Computed values

r2SCAN predicts that H at an interstitial site in amorphous In-Ga-Zn oxide (In:Ga:Zn = 2:1:1 at. ratio) (charge -1, as a hydroxyl whose O is bonded to Ga at 1.93 Å, In at 2.08 Å, with the next O 1.97 Å from H) (remark: a learned potential made the glass; this method's wavenumbers just missed their lab check) has a harmonic O-H stretch wavenumber of 3454 cm-1, a O-H bond length of 0.979 Å and a Bader charge of H of 0.61 e.
r2SCAN gives H at an interstitial site in amorphous In-Ga-Zn oxide (In:Ga:Zn = 2:3:1 at. ratio) (charge -1, as a hydroxyl whose O is bonded to Zn at 1.96 Å, Zn at 2.13 Å, with the next O 1.99 Å from H) (remark: a learned potential made the glass; this method's wavenumbers just missed their lab check) a harmonic O-H stretch wavenumber of 3650 cm-1, a O-H bond length of 0.970 Å and a Bader charge of H of 0.57 e.
r2SCAN predicts that interstitial H in amorphous Ga-Zn oxide (Ga:Zn = 5:1) (charge +1, as a hydroxyl whose O is bonded to Ga at 2.03 Å, Ga at 2.09 Å, Zn at 2.09 Å, with the next O 2.13 Å from H) (remark: a learned potential made the glass; this method's wavenumbers just missed their lab check) has a harmonic O-H stretch wavenumber of 3646 cm-1, a O-H bond length of 0.970 Å and a Bader charge of H of 0.59 e.
r2SCAN gives H at an interstitial site in amorphous In-Ga-Zn oxide (In:Ga:Zn = 3:1:2 at. ratio) (charge -1, as a hydroxyl whose O is bonded to Ga at 1.94 Å, In at 2.26 Å, with the next O 2.07 Å from H) (remark: a learned potential made the glass; this method's wavenumbers just missed their lab check) a harmonic O-H stretch wavenumber of 3559 cm-1, a O-H bond length of 0.974 Å and a Bader charge of H of 0.59 e.
r2SCAN predicts that H at an interstitial site in amorphous In-Ga-Zn oxide (In:Ga:Zn = 1:4:1 at. ratio) (charge -1, as a hydroxyl whose O is bonded to Ga at 1.94 Å, In at 2.36 Å, with the next O 2.43 Å from H) (remark: a learned potential made the glass; this method's wavenumbers just missed their lab check) has a harmonic O-H stretch wavenumber of 3699 cm-1, a O-H bond length of 0.968 Å and a Bader charge of H of 0.57 e.
r2SCAN gives interstitial H in amorphous In-Ga oxide (In:Ga = 1:2) (charge -1, as a hydroxyl whose O is bonded to Ga at 1.87 Å, Ga at 1.88 Å, with the next O 1.37 Å from H) (remark: a learned potential made the glass; this method's wavenumbers just missed their lab check) a harmonic O-H stretch wavenumber of 1640 cm-1, a O-H bond length of 1.089 Å and a Bader charge of H of 0.63 e.
r2SCAN predicts that H at an interstitial site in amorphous In-Ga-Zn oxide (In:Ga:Zn = 5:1:3 at. ratio) (charge +1, as a hydroxyl whose O is bonded to In at 2.16 Å, In at 2.17 Å, In at 2.38 Å, with the next O 1.64 Å from H) (remark: a learned potential made the glass; this method's wavenumbers just missed their lab check) has a harmonic O-H stretch wavenumber of 2953 cm-1, a O-H bond length of 1.003 Å and a Bader charge of H of 0.63 e.
r2SCAN predicts that H interstitial in amorphous InGaZnO4 (cooling rate 270 K/ps) (charge -1, as a hydroxyl whose O is bonded to Zn at 2.07 Å, In at 2.17 Å, In at 2.29 Å, with the next O 1.74 Å from H) (remark: a learned potential made the glass; this method's wavenumbers just missed their lab check) has a harmonic O-H stretch wavenumber of 3171 cm-1, a O-H bond length of 0.991 Å and a Bader charge of H of 0.62 e.
r2SCAN gives H at an interstitial site in amorphous In-Ga-Zn oxide (In:Ga:Zn = 2:1:3 at. ratio) (charge -1, as a hydroxyl whose O is bonded to Zn at 1.94 Å, Zn at 1.97 Å, with the next O 2.37 Å from H) (remark: a learned potential made the glass; this method's wavenumbers just missed their lab check) a harmonic O-H stretch wavenumber of 3726 cm-1, a O-H bond length of 0.966 Å and a Bader charge of H of 0.54 e.
r2SCAN predicts that amorphous indium silicon oxide (In:Si = 5:1 in atomic ratio) with interstitial hydrogen (charge -1, as a hydroxyl whose O is bonded to In at 2.18 Å, In at 2.42 Å, In at 2.49 Å, with the next O 1.97 Å from H) (remark: a learned potential made the glass; this method's wavenumbers just missed their lab check) has a harmonic O-H stretch wavenumber of 3479 cm-1, a O-H bond length of 0.980 Å and a Bader charge of H of 0.59 e.
r2SCAN predicts that amorphous indium zinc oxide (In:Zn = 1:1 in atomic ratio) with interstitial hydrogen (charge -1, as a hydroxyl whose O is bonded to Zn at 2.04 Å, Zn at 2.12 Å, Zn at 2.21 Å, with the next O 2.39 Å from H) (remark: a learned potential made the glass; this method's wavenumbers just missed their lab check) has a harmonic O-H stretch wavenumber of 3641 cm-1, a O-H bond length of 0.972 Å and a Bader charge of H of 0.58 e.
r2SCAN predicts that amorphous indium zinc oxide (In:Zn = 1:2 in atomic ratio) with interstitial hydrogen (charge +1, as a hydroxyl whose O is bonded to Zn at 1.88 Å, In at 2.13 Å, with the next O 1.61 Å from H) (remark: a learned potential made the glass; this method's wavenumbers just missed their lab check) has a harmonic O-H stretch wavenumber of 2719 cm-1, a O-H bond length of 1.016 Å and a Bader charge of H of 0.63 e.
r2SCAN predicts that H at an interstitial site in amorphous In-Ga-Zn oxide (In:Ga:Zn = 1:3:6 at. ratio) (charge -1, as a hydroxyl whose O is bonded to Ga at 1.96 Å, Zn at 2.11 Å, with the next O 1.69 Å from H) (remark: a learned potential made the glass; this method's wavenumbers just missed their lab check) has a harmonic O-H stretch wavenumber of 3364 cm-1, a O-H bond length of 0.981 Å and a Bader charge of H of 0.61 e.
r2SCAN predicts that interstitial H in amorphous In-Ga oxide (In:Ga = 2:1) (charge +1, as a hydroxyl whose O is bonded to In at 2.26 Å, In at 2.32 Å, with the next O 2.0 Å from H) (remark: a learned potential made the glass; this method's wavenumbers just missed their lab check) has a harmonic O-H stretch wavenumber of 3559 cm-1, a O-H bond length of 0.973 Å and a Bader charge of H of 0.57 e.
r2SCAN predicts that amorphous gallium zinc oxide (Ga:Zn = 1:5 in atomic ratio) with interstitial hydrogen (charge +1, as a hydroxyl whose O is bonded to Zn at 2.01 Å, Zn at 2.03 Å, Zn at 2.07 Å, with the next O 2.2 Å from H) (remark: a learned potential made the glass; this method's wavenumbers just missed their lab check) has a harmonic O-H stretch wavenumber of 3664 cm-1, a O-H bond length of 0.968 Å and a Bader charge of H of 0.57 e.
r2SCAN predicts that H at an interstitial site in amorphous In-Ga-Zn oxide (In:Ga:Zn = 5:1:6 at. ratio) (charge +1, as a hydroxyl whose O is bonded to Ga at 2.05 Å, Zn at 2.12 Å, In at 2.22 Å, with the next O 1.99 Å from H) (remark: a learned potential made the glass; this method's wavenumbers just missed their lab check) has a harmonic O-H stretch wavenumber of 3385 cm-1, a O-H bond length of 0.984 Å and a Bader charge of H of 0.62 e.
r2SCAN gives H at an interstitial site in amorphous In-Ga-Zn oxide (In:Ga:Zn = 3:1:1 at. ratio) (charge -1, as a hydroxyl whose O is bonded to In at 2.13 Å, In at 2.16 Å, with the next O 1.9 Å from H) (remark: a learned potential made the glass; this method's wavenumbers just missed their lab check) a harmonic O-H stretch wavenumber of 3413 cm-1, a O-H bond length of 0.983 Å and a Bader charge of H of 0.60 e.
r2SCAN predicts that interstitial H in amorphous In-Zn oxide (In:Zn = 1:3) (charge +1, as a hydroxyl whose O is bonded to Zn at 1.97 Å, Zn at 2.07 Å, Zn at 2.15 Å, with the next O 1.67 Å from H) (remark: a learned potential made the glass; this method's wavenumbers just missed their lab check) has a harmonic O-H stretch wavenumber of 2920 cm-1, a O-H bond length of 1.006 Å and a Bader charge of H of 0.62 e.
r2SCAN predicts that H at an interstitial site in amorphous In-Ga-Zn oxide (In:Ga:Zn = 1:3:2 at. ratio) (charge -1, as a hydroxyl whose O is bonded to Ga at 1.91 Å, Zn at 2.38 Å, In at 2.44 Å, with the next O 1.63 Å from H) (remark: a learned potential made the glass; this method's wavenumbers just missed their lab check) has a harmonic O-H stretch wavenumber of 3194 cm-1, a O-H bond length of 0.988 Å and a Bader charge of H of 0.61 e.
r2SCAN predicts that interstitial H in amorphous In-Ga oxide (In:Ga = 3:1) (charge -1, as a hydroxyl whose O is bonded to Ga at 1.82 Å, In at 2.27 Å, with the next O 1.74 Å from H) (remark: a learned potential made the glass; this method's wavenumbers just missed their lab check) has a harmonic O-H stretch wavenumber of 3125 cm-1, a O-H bond length of 0.995 Å and a Bader charge of H of 0.61 e.
r2SCAN gives H at an interstitial site in a-Ga2O3 (charge -1, as a hydroxyl whose O is bonded to Ga at 1.92 Å, Ga at 1.96 Å, with the next O 1.99 Å from H) (remark: a learned potential made the glass; this method's wavenumbers just missed their lab check) a harmonic O-H stretch wavenumber of 3548 cm-1, a O-H bond length of 0.976 Å and a Bader charge of H of 0.61 e.
r2SCAN gives amorphous indium zinc oxide (In:Zn = 1:5 in atomic ratio) with interstitial hydrogen (charge -1, as a hydroxyl whose O is bonded to Zn at 2.06 Å, Zn at 2.14 Å, Zn at 2.15 Å, with the next O 1.94 Å from H) (remark: a learned potential made the glass; this method's wavenumbers just missed their lab check) a harmonic O-H stretch wavenumber of 3491 cm-1, a O-H bond length of 0.976 Å and a Bader charge of H of 0.58 e.
r2SCAN predicts that H at an interstitial site in amorphous In-Ga-Zn oxide (In:Ga:Zn = 2:2:1 at. ratio) (charge -1, as a hydroxyl whose O is bonded to In at 2.08 Å, In at 2.13 Å, with the next O 1.67 Å from H) (remark: a learned potential made the glass; this method's wavenumbers just missed their lab check) has a harmonic O-H stretch wavenumber of 3142 cm-1, a O-H bond length of 0.991 Å and a Bader charge of H of 0.60 e.
r2SCAN gives amorphous indium zinc oxide (In:Zn = 2:1 in atomic ratio) with interstitial hydrogen (charge -1, as a hydroxyl whose O is bonded to Zn at 1.98 Å, Zn at 2.22 Å, In at 2.28 Å, with the next O 1.79 Å from H) (remark: a learned potential made the glass; this method's wavenumbers just missed their lab check) a harmonic O-H stretch wavenumber of 3257 cm-1, a O-H bond length of 0.990 Å and a Bader charge of H of 0.58 e.